DFT results

Task: estimate the r²SCAN result for Ga2AlB3 (space group P-1).
Answer: density 4.62 g/cm^3, formation energy with respect to competing phases 104 meV/atom, atomization energy per atom 4.57 eV atom⁻¹ and density of states at the Fermi level 0.16 per eV per atom

Q: What does r2SCAN+rVV10 give for hexagonal Cu1 Se3 Tl2 Y1 (space group No. 194)?
A: The density is 7.21 g/cm^3, the formation energy with respect to competing phases is 10 meV/atom and the atomization energy per atom is 4.08 eV atom⁻¹.

Task: estimate the r²SCAN result for Sr8V8O23 (space group I4/mmm).
Answer: density 5.34 g/cm^3, formation energy with respect to competing phases 1 meV/atom, atomization energy per atom 6.00 eV atom⁻¹ and density of states at the Fermi level 0.14 per eV per atom

Q: What does r2SCAN+rVV10 give for trigonal Bi1 Pt1 S3 (space group No. 143)?
A: The density is 7.34 g/cm^3, the formation energy with respect to competing phases is 63 meV/atom, the atomization energy per atom is 3.98 eV atom⁻¹ and the density of states at the Fermi level is 0.07 per eV per atom.

Q: What does r2SCAN+rVV10 give for CO2 (space group R-3m)?
A: The density is 1.80 g/cm^3 and the atomization energy per atom is 5.84 eV atom⁻¹.
Experiment gives CO2 (cubic, Pa-3) a density of 1.56 g/cm³ (194 K).

Q: What does r²SCAN give for monoclinic Cu2 O4 Y1 (space group No. 15)?
A: The density is 6.13 g/cm^3, the formation energy with respect to competing phases is -47 meV/atom and the atomization energy per atom is 5.23 eV atom⁻¹.

Task: estimate the r²SCAN result for Ba5Zr2P3 (space group Imma).
Answer: density 4.15 g/cm^3, formation energy with respect to competing phases 198 meV/atom, atomization energy per atom 3.96 eV atom⁻¹ and density of states at the Fermi level 0.74 per eV per atom

Q: What does r2SCAN+rVV10 give for Ag4NiTe4 (space group P-1)?
A: The density is 8.12 g/cm^3, the formation energy with respect to competing phases is 48 meV/atom, the atomization energy per atom is 3.16 eV atom⁻¹ and the density of states at the Fermi level is 0.20 per eV per atom.

Q: What does r²SCAN give for monoclinic Co1 N4 Ta1 Zn3 (space group No. 14)?
A: The density is 7.09 g/cm^3, the formation energy with respect to competing phases is 140 meV/atom and the atomization energy per atom is 4.36 eV atom⁻¹.

Task: estimate the r²SCAN result for orthorhombic Ge3 La2 V2 (space group No. 63).
Answer: density 6.53 g/cm^3, formation energy with respect to competing phases 108 meV/atom, atomization energy per atom 4.73 eV atom⁻¹ and density of states at the Fermi level 0.58 per eV per atom

Task: estimate the optB86b-vdW result for trigonal dititanium carbide (space group No. 164).
Answer: density 4.56 g/cm^3, formation energy with respect to competing phases 60 meV/atom and density of states at the Fermi level 0.61 per eV per atom

Q: What does r²SCAN give for monoclinic La1 N5 Sr3 W1 (space group No. 11)?
A: The density is 5.70 g/cm^3, the formation energy with respect to competing phases is 244 meV/atom and the atomization energy per atom is 5.13 eV atom⁻¹.

Q: What does r²SCAN give for SrLa3SbSe4 (space group C2/c)?
A: The density is 5.70 g/cm^3 and the atomization energy per atom is 4.97 eV atom⁻¹.

Task: estimate the r²SCAN result for monoclinic Au1 Ga1 Hf1 O3 (space group No. 14).
Answer: density 10.24 g/cm^3, formation energy with respect to competing phases 70 meV/atom and atomization energy per atom 5.96 eV atom⁻¹

Task: estimate the r2SCAN+U result for monoclinic Co3 Cu1 O4 (space group No. 12).
Answer: density 6.50 g/cm^3 and formation energy with respect to competing phases 56 meV/atom

Task: estimate the r²SCAN result for trigonal Mg1 Nb2 O4 (space group No. 162).
Answer: density 5.83 g/cm^3 and atomization energy per atom 6.43 eV atom⁻¹

Q: What does r²SCAN give for hexagonal Co2 Hf1 (space group No. 194)?
A: The density is 12.03 g/cm^3, the formation energy with respect to competing phases is 45 meV/atom, the atomization energy per atom is 5.52 eV atom⁻¹ and the density of states at the Fermi level is 0.87 per eV per atom.

Task: estimate the r²SCAN result for monoclinic Al5 P1 Sr3 (space group No. 11).
Answer: density 3.09 g/cm^3, formation energy with respect to competing phases 34 meV/atom, atomization energy per atom 3.48 eV atom⁻¹ and density of states at the Fermi level 0.23 per eV per atom

Task: estimate the r²SCAN result for V2AgAl (space group I4/mmm).
Answer: density 6.21 g/cm^3, atomization energy per atom 3.85 eV atom⁻¹ and density of states at the Fermi level 0.50 per eV per atom

Task: estimate the r²SCAN result for monoclinic In1 Pd3 Si4 (space group No. 12).
Answer: density 6.67 g/cm^3, formation energy with respect to competing phases 115 meV/atom, atomization energy per atom 4.47 eV atom⁻¹ and density of states at the Fermi level 0.23 per eV per atom

Task: estimate the r2SCAN+rVV10 result for triclinic Hf1 In1 P1 Se6 (space group No. 2).
Answer: density 5.59 g/cm^3, formation energy with respect to competing phases 68 meV/atom and atomization energy per atom 3.93 eV atom⁻¹

Q: What does r2SCAN+rVV10 give for trigonal C1 O2 Zr2 (space group No. 164)?
A: The density is 6.35 g/cm^3, the formation energy with respect to competing phases is 77 meV/atom, the atomization energy per atom is 7.69 eV atom⁻¹ and the density of states at the Fermi level is 0.05 per eV per atom.

Task: estimate the r²SCAN result for orthorhombic Co1 Mo1 Si1 (space group No. 63).
Answer: density 8.45 g/cm^3, atomization energy per atom 5.43 eV atom⁻¹ and density of states at the Fermi level 0.622 per eV per atom

Q: What does r²SCAN give for monoclinic Hf1 O5 Pd2 (space group No. 10)?
A: The density is 8.26 g/cm^3, the formation energy with respect to competing phases is 60 meV/atom, the atomization energy per atom is 5.28 eV atom⁻¹ and the density of states at the Fermi level is 0.11 per eV per atom.

Q: What does r2SCAN+rVV10 give for triclinic Bi2 Co1 Te5 (space group No. 1)?
A: The density is 7.49 g/cm^3, the formation energy with respect to competing phases is 42 meV/atom, the atomization energy per atom is 3.02 eV atom⁻¹ and the density of states at the Fermi level is 0.18 per eV per atom.

Task: estimate the r2SCAN+rVV10 result for Au2SbO3 (space group Pmmm).
Answer: density 10.62 g/cm^3, formation energy with respect to competing phases 296 meV/atom, atomization energy per atom 3.76 eV atom⁻¹ and density of states at the Fermi level 0.16 per eV per atom

Q: What does r²SCAN give for ScGaO2 (space group P21/c)?
A: The density is 4.68 g/cm^3, the formation energy with respect to competing phases is 85 meV/atom, the atomization energy per atom is 5.91 eV atom⁻¹ and the density of states at the Fermi level is 0.05 per eV per atom.

Task: estimate the r²SCAN result for monoclinic Ga1 N3 Y2 (space group No. 15).
Answer: density 5.91 g/cm^3 and atomization energy per atom 5.60 eV atom⁻¹

Task: estimate the r²SCAN result for monoclinic Ir2 Si3 (space group No. 14).
Answer: density 9.75 g/cm^3, formation energy with respect to competing phases 180 meV/atom, atomization energy per atom 6.16 eV atom⁻¹ and density of states at the Fermi level 0.30 per eV per atom

Q: What does r2SCAN+rVV10 give for monoclinic Mg1 Sc2 Te4 (space group No. 12)?
A: The density is 5.15 g/cm^3 and the atomization energy per atom is 4.22 eV atom⁻¹.

Task: estimate the r²SCAN result for monoclinic Fe2 Ge1 O5 (space group No. 15).
Answer: density 5.48 g/cm^3, formation energy with respect to competing phases 30 meV/atom and atomization energy per atom 5.13 eV atom⁻¹

Q: What does r²SCAN give for monoclinic Ge1 In2 Ti1 (space group No. 14)?
A: The density is 6.74 g/cm^3, the atomization energy per atom is 3.64 eV atom⁻¹ and the density of states at the Fermi level is 0.45 per eV per atom.